Simulation summary

According to MACE-MPA-0+D3(BJ) (machine-learned potential), Na at the Ba position (Na_Ba) in rhombohedral Ba₂SrTeO₆ (space group R3̄) (1 out of 8) has a substitution energy of 3.84 eV.

At the r²SCAN level, Li at the Ga position (Li_Ga) (5-fold site) in monoclinic BaPtGa₃ intermetallic (space group C2/c) (1 out of 18) shows a substitution energy of 0.84 eV.

According to r²SCAN, Mo at the Cu position (Mo_Cu) in tetra-auricupride (AuCu) (1 out of 16) has a substitution energy of 1.95 eV.

According to GGA-PBEsol, Pt at the Ag position (Pt_Ag) in monoclinic Ag₂CO₃ (space group P2₁/m) (1 out of 12) has a substitution energy of 1.23 eV.

At the SevenNet-l3i5 (machine-learned potential) level, Mn at the Ni position (Mn_Ni) in tetragonal Zr₂NiAl₈ intermetallic (space group P4/mmm) (1 out of 4) shows a substitution energy of 0.85 eV.

According to BEEF-vdW, Sr at the Ca position (Sr_Ca) in rhombohedral Ca₂RhAl₃ intermetallic (space group R3̄m) (1 out of 8) (remark: doubtful: it includes the strain energy of another functional's geometry) has a substitution energy of 0.49 eV.

According to r2SCAN+rVV10, Se substituting for O in CaMn3V4O12 (space group Im-3) (1 in 24) has a substitution energy of 5.78 eV.

At the mBEEF level, K at the Ba position (K_Ba) in cubic BaMnAl₃ intermetallic (space group Pm3̄m) (1 out of 8) (remark: doubtful: it includes the strain energy of another functional's geometry) shows a substitution energy of 1.42 eV.

At the r²SCAN level, Bi substituting for Pt in Zr2PtS6 (space group P-3m1) (1 in 4) (remark: doubtful: it includes the strain energy of another functional's geometry) shows a substitution energy of 1.30 eV.

According to r²SCAN, Zn at the Al position (Zn_Al) in tetragonal ordered AgGa₀.₅Al₀.₅Se₂ (space group I4̄) (1 out of 4) has a substitution energy of 1.59 eV.

At the r²SCAN level, Hg at the Au position (Hg_Au) in tetragonal PdAuAgCu intermetallic (space group P4mm) (1 out of 8) shows a substitution energy of 0.36 eV.

According to rVV10, Cl substituting for S (next to 2 Pt and 1 Zr) in ZrPt3S3Se5 (space group Pm) (1 in 6) has a substitution energy of -0.16 eV.

At the r2SCAN+rVV10 level, Zr substituting for La in NaLaFeWO6 (space group P21) (1 in 4) (remark: doubtful: it includes the strain energy of another functional's geometry) shows a substitution energy of 1.78 eV.

According to r2SCAN+D3(BJ), P at the Se position (P_Se) (site 2 of 3) in monoclinic tantalum palladium selenide (Ta₂PdSe₆) (space group C2/m) (1 out of 18) has a substitution energy of 1.39 eV.

At the optB88-vdW level, Si at the Se position (Si_Se) in tetradymite-type Bi₂Te₂Se (1 out of 7) (remark: doubtful: it includes the strain energy of another functional's geometry) shows a substitution energy of 2.93 eV.

At the LAK level, Ge substituting for Al (5-fold site) in LaAl3Si (space group I4mm) (1 in 15) (remark: doubtful: it includes the strain energy of another functional's geometry) shows a substitution energy of 0.07 eV.

According to PET-OMAD-S (machine-learned potential), Ga at the Zn position (Ga_Zn) in tetragonal Nb₆WZn intermetallic (space group I4/mmm) (1 out of 4) has a substitution energy of -0.59 eV.

At the GGA-PBEsol level, S at the O position (S_O) (4-fold site) in rhombohedral titanium tantalum oxide (TiTa₃O₆) (space group R3̄) (1 out of 24) shows a substitution energy of 3.33 eV.

According to GAM, Bi at the Cu position (Bi_Cu) in 3R-CuInO₂ (1 out of 7) has a substitution energy of 1.23 eV.

At the GGA-PBEsol level, Cl at the F position (Cl_F) (site 3 of 4) in monoclinic thallium indium titanium fluoride (TlInTiF₆) (space group Cm) (1 out of 24) shows a substitution energy of 2.09 eV.

At the r2SCAN+SOC level, Al at the Sn position (Al_Sn) (4-fold site) in rhombohedral Pt₂AgSn₄ intermetallic (space group R3̄m) (1 out of 16) (remark: doubtful: it includes the strain energy of another functional's geometry) shows a substitution energy of -0.77 eV.

At the HSE level, F at the O position (F_O) (site 3 of 5) in monoclinic zinc molybdenum oxide (ZnMoO₄) (space group C2/m) (1 out of 16) shows a substitution energy of 0.23 eV.

At the r²SCAN level, In at the Al position (In_Al) in rhombohedral BaCaCuAl intermetallic (space group R3m) (1 out of 7) shows a substitution energy of -0.32 eV.

At the SevenNet-l3i5 (machine-learned potential) level, Rh at the In position (Rh_In) in tetragonal AgInS₂ (1 out of 8) shows a substitution energy of 2.14 eV.